DFT results

According to r2SCAN, Ag$_2$ZnSnS$_3$Se (P1, No. 1) has a V/N of 23.8 Å³ per atom. At the optB88-vdW level, LaAgCdP$_2$ (P3m1, No. 156) shows a V/N of 23.2 Å³ per atom.